Computed values

extra N atom at an interstitial site near the SiO2/Si3N4 interface, within amorphous SiO2, 1.2 Å off interface 1, attached to 1 N in charge state q = +3, to 3 Si in charge state q = -3 by HSE (remark: one site in one model; the defect moves or rebonds away from this site; its depth differs with its charge; this method missed its lab check) -> (+1/0) charge transition level above the a-Si3N4 VBM 0.65 eV, E_c − E(+1/0), amorphous Si3N4 3.79 eV, (+1/0) charge transition level above the a-SiO2 VBM 3.06 eV, E_c − E(+1/0), amorphous SiO2 4.41 eV, (0/-1) charge transition level above the a-Si3N4 VBM 1.49 eV, E_c − E(0/-1), amorphous Si3N4 2.95 eV